First-principles data

[HSE12] HfPdSn in P63mc, neutral Pd vacancy, 36-atom cell: density of states within about 0.4 eV of the Fermi level = 0.160 states/eV per atom
[r2SCAN] Ti₄RuFe₃ in P4/mmm, (110) facet, 8.4 Å thick film: mean distance to the nearest neighbour = 2.475 Å, distance between the film's outermost nuclei = 6.397 Å, shortest distance between two atoms = 2.364 Å
[r2SCAN] Ca₂PtO₄ in Cmmm, N-on-O substitution (N_O) (4-fold site), substitution level 1/16: net spin moment of the cell = 1 μB, largest spin moment on one atom = 0.554 μB
[PET-MAD-S 1.6 (machine-learned potential)] Pb₈Se₃Te₅ in P2/m: energy of formation = -0.57 eV/atom
[TASK] CuSnSb in F4̄3m, (110) facet, 6.9 Å thick film: ionization energy = 4.00 eV
[LDA] Nb₄W₃Mo₄, (110) film, around 9 Å in thickness, indices relative to the ordered structure's axes, outermost W exchanged for Ta: work function = 4.05 eV
[rMS-RPBEl] RuCu5 in C2/m, (100) surface, 15.4 Å film: work function = 4.57 eV
[HISS] SrB2S4 in Cc, Cl substituting for S (site 2 of 4), 1 in 24 (remark: doubtful: the cell isn't fully relaxed): calculated widest gap near the Fermi level = 2.583 eV, calculated gap between filled and empty levels = 1.285 eV, net spin moment of the cell = 1 μB, largest spin moment on one atom = 0.292 μB